Computed values

IrRuY2 (#51), (1 1 1)-oriented surface
functional: r2SCAN
E_vac − E_F: 3.64 eV

Sn2YGe (#63), (0 4 1)-oriented surface
functional: r2SCAN
E_vac − E_F: 4.21 eV

CoHfAs (#62), (2 1 0)-oriented surface, no spin
functional: r2SCAN
E_vac − E_F: 4.14 eV

Ti2LuN2 (#71), (0 1 1)-oriented surface
functional: PBEsol
E_vac − E_F: 3.59 eV

SnTa7O (#119), (1 1 2)-oriented surface
functional: r2SCAN
E_vac − E_F: 4.12 eV

LiBaPd (Pnma), (103) surface
functional: r2SCAN
E_vac − E_F: 2.57 eV

Zr2Mo3C5 (Cmcm), (312) surface
functional: r2SCAN
E_vac − E_F: 3.60 eV

Sm4Re3Al5 (C2221), (100) surface
functional: r2SCAN
E_vac − E_F: 4.03 eV